DFT results

Within r²SCAN with HSE06 band edges, Tm on K's site in K2TiO3 [Cmcm] (remark: further charges may be stable) is found to have a unpaired electrons outside 4f shells (charge 0) of 2.
Within r²SCAN with HSE06 band edges, interstitial Nd in neodymium metaborate [C2/c] is found to have a unpaired electrons outside 4f shells (charge +1) of 2.